formula & space group & method & formation energy [eV/atom] & measured \\
\hline
Pb2SnHg3As3Sb3 & #8 & PET-MAD-S 1.6 (machine-learned potential) & 0.07 & - \\
Cr3Ge & Pm-3n & MACE-MPA-0 (machine-learned potential) & -0.11 & - \\
Cr2CdSe4 spinel & - & MACE-MPA-0 (machine-learned potential) & -0.57 & - \\
B1 MgS & - & DFT (r2SCAN) & -1.70 & formation enthalpy -347 kJ/mol (298 K) \\